Calculated properties

With DFT (PBEsol), we obtain for ZnCd4Se4S in I-4 a mean electron mass of 0.07 electron masses.
With SOGGA11-X, we obtain for MgZn$_{5}$S$_{5}$Se in R3m a calculated widest gap near the Fermi level of 4.669 eV and a calculated gap between filled and empty levels of 4.669 eV.
With r2SCAN+rVV10, we obtain for a Fe-for-Ru substitution ($\mathrm{Fe_{Ru}}$) in Ti$_{3}$MoRu$_{2}$ in P4/mmm (1 in 8) a density of states within about 0.4 eV of the Fermi level of 0.649 states/eV per atom.
Calculations on Cs$_{2}$NiPo$_{2}$ (010) in Immm (4.2 Å film) with HSE12 (remark: doubtful: the gap is so narrow that the bands may be crossed or inverted) yield a calculated band gap of 0.14 eV.